Simulation summary

With r2SCAN meta-GGA, we obtain for Ba2LuHfHO5 [Pma2] a D_calc of 7.75 g/cc, an E_compound − E_competing phases of 15 meV per atom and a cohesive energy per atom of 6.28 eV/atom. Measurements on LiF (Fm-3m) find a cohesive energy of 854.33 kJ/mol (standard enthalpy of atomisation at 298 K). Measurements on LiF (cubic, Fm-3m) find a density of 2.64 g/cm³ (298 K). With r2SCAN meta-GGA, we obtain for hexagonal lithium fluoride [P63/mmc, hexagonal] a D_calc of 2.65 g/cc and a cohesive energy per atom of 4.34 eV/atom. With r2SCAN meta-GGA, we obtain for monoclinic YSbO3 [P21/c, monoclinic] a D_calc of 5.12 g/cc, an E_compound − E_competing phases of 67 meV per atom and a cohesive energy per atom of 5.69 eV/atom. With r2SCAN meta-GGA, we obtain for rhombohedral Mn7Ni8Al5 [R3m, rhombohedral] a D_calc of 6.66 g/cc, an E_compound − E_competing phases of 23 meV per atom, a cohesive energy per atom of 4.31 eV/atom and a density of states at the Fermi energy of 0.64 per eV per atom. Calculations on CsK7Si8 [Pa-3] with r2SCAN meta-GGA yield a D_calc of 1.91 g/cc, an E_compound − E_competing phases of 34 meV per atom and a cohesive energy per atom of 2.86 eV/atom. With r²SCAN+rVV10, we obtain for triclinic K7Ga9S16 [P1, triclinic] a D_calc of 3.01 g/cc, an E_compound − E_competing phases of 28 meV per atom and a cohesive energy per atom of 3.76 eV/atom. Calculations on rhombohedral HfZrN2 [R-3m, rhombohedral] with r2SCAN meta-GGA yield a D_calc of 10.44 g/cc, a cohesive energy per atom of 7.33 eV/atom and a density of states at the Fermi energy of 0.309 per eV per atom. Calculations on orthorhombic Bi3Sb2Br15 [Cmc21, orthorhombic] with r²SCAN+rVV10 yield a D_calc of 5.45 g/cc, an E_compound − E_competing phases of 11 meV per atom and a cohesive energy per atom of 2.52 eV/atom. In experiments on Li2NH (anti-fluorite, Fm-3m), the density is 1.48 g/cm³. With r2SCAN meta-GGA, we obtain for orthorhombic dilithium imide [Pnma, orthorhombic] a D_calc of 1.45 g/cc, an E_compound − E_competing phases of -22 meV per atom and a cohesive energy per atom of 3.15 eV/atom. Calculations on monoclinic Cm2MoO6 [C2/c, monoclinic] with r²SCAN+U yield a D_calc of 9.17 g/cc and an E_compound − E_competing phases of -54 meV per atom. With r2SCAN meta-GGA, we obtain for Sr2MnTiO6 [P4/mmm] a D_calc of 5.45 g/cc, an E_compound − E_competing phases of 10 meV per atom and a cohesive energy per atom of 5.89 eV/atom. Calculations on cubic Ta27Re26 [Pm-3m, cubic] (non-spin-polarized) with r2SCAN meta-GGA yield a D_calc of 18.60 g/cc, a cohesive energy per atom of 8.21 eV/atom and a density of states at the Fermi energy of 0.248 per eV per atom. With r2SCAN meta-GGA, we obtain for orthorhombic Sr10Ni5O19 [Immm, orthorhombic] a D_calc of 5.52 g/cc, an E_compound − E_competing phases of 29 meV per atom, a cohesive energy per atom of 5.05 eV/atom and a density of states at the Fermi energy of 0.22 per eV per atom. With r2SCAN meta-GGA, we obtain for SrCuSi [P63/mmc] a D_calc of 4.40 g/cc, an E_compound − E_competing phases of 32 meV per atom, a cohesive energy per atom of 3.83 eV/atom and a density of states at the Fermi energy of 0.62 per eV per atom. Calculations on orthorhombic AgHgVO4 [Imma, orthorhombic] with r2SCAN meta-GGA yield a D_calc of 6.97 g/cc, an E_compound − E_competing phases of 40 meV per atom and a cohesive energy per atom of 4.18 eV/atom. Calculations on tetragonal BaNiPtInGe [P4/nmm, tetragonal] with r2SCAN meta-GGA yield a D_calc of 9.02 g/cc, an E_compound − E_competing phases of 87 meV per atom, a cohesive energy per atom of 4.35 eV/atom and a density of states at the Fermi energy of 0.60 per eV per atom. With r2SCAN meta-GGA, we obtain for monoclinic NaSr2GdSn12O16 [Pm, monoclinic] a D_calc of 5.70 g/cc and a cohesive energy per atom of 4.69 eV/atom. With r²SCAN+U+rVV10, we obtain for cubic Y2Ni2O7 [Fd-3m, cubic] a D_calc of 5.77 g/cc and an E_compound − E_competing phases of 72 meV per atom. With r2SCAN meta-GGA, we obtain for tetragonal BeSi3As2 [I-4m2, tetragonal] a D_calc of 3.47 g/cc, an E_compound − E_competing phases of 16 meV per atom and a cohesive energy per atom of 4.10 eV/atom. With DFT (PBEsol), we obtain for tetragonal dizirconium trioxide [P-4m2, tetragonal] a D_calc of 6.92 g/cc, an E_compound − E_competing phases of -3 meV per atom and a density of states at the Fermi energy of 0.16 per eV per atom. With r²SCAN+rVV10, we obtain for CsWS3 [Immm] a D_calc of 4.44 g/cc, an E_compound − E_competing phases of 127 meV per atom and a cohesive energy per atom of 4.68 eV/atom. Calculations on InVO2 [C2/m] with r2SCAN meta-GGA yield a D_calc of 6.32 g/cc, an E_compound − E_competing phases of 49 meV per atom, a cohesive energy per atom of 5.18 eV/atom and a density of states at the Fermi energy of 0.32 per eV per atom. With r²SCAN+rVV10, we obtain for tetragonal Na4RhH5 [I4/m, tetragonal] a D_calc of 2.77 g/cc, a cohesive energy per atom of 2.43 eV/atom and a density of states at the Fermi energy of 0.166 per eV per atom. With r2SCAN meta-GGA, we obtain for monoclinic CaGa4O7 [P21/m, monoclinic] a D_calc of 4.91 g/cc and a cohesive energy per atom of 5.03 eV/atom. Calculations on hexagonal LaFe2Al3 [P6/mmm, hexagonal] with r2SCAN meta-GGA yield a D_calc of 5.13 g/cc, a cohesive energy per atom of 4.27 eV/atom and a density of states at the Fermi energy of 0.587 per eV per atom. With r2SCAN meta-GGA, we obtain for tetragonal HfMnHg4 [P4/nmm, tetragonal] a D_calc of 12.95 g/cc, a cohesive energy per atom of 1.90 eV/atom and a density of states at the Fermi energy of 0.529 per eV per atom. Calculations on CuScHfGe2Se6 [Pmn21] with r²SCAN+D4 yield a D_calc of 5.63 g/cc. With r2SCAN meta-GGA, we obtain for monoclinic PtTi15O32 [C2, monoclinic] a D_calc of 4.80 g/cc, an E_compound − E_competing phases of 13 meV per atom and a cohesive energy per atom of 6.62 eV/atom. Calculations on orthorhombic Ta4SnB4 [Immm, orthorhombic] with r2SCAN meta-GGA yield a D_calc of 12.72 g/cc, an E_compound − E_competing phases of 100 meV per atom, a cohesive energy per atom of 7.34 eV/atom and a density of states at the Fermi energy of 0.22 per eV per atom. Calculations on hexagonal Cu3Ta6WO19 [P63/m, hexagonal] with r2SCAN meta-GGA yield a D_calc of 8.66 g/cc, an E_compound − E_competing phases of 67 meV per atom and a cohesive energy per atom of 6.73 eV/atom. With r²SCAN+rVV10, we obtain for tetragonal InGa3N4 [I-42m, tetragonal] a D_calc of 6.45 g/cc, an E_compound − E_competing phases of 36 meV per atom and a cohesive energy per atom of 4.40 eV/atom. With r²SCAN+rVV10, we obtain for cubic HgIn2O4 [Fd-3m, cubic] a D_calc of 8.30 g/cc, an E_compound − E_competing phases of 25 meV per atom and a cohesive energy per atom of 3.96 eV/atom.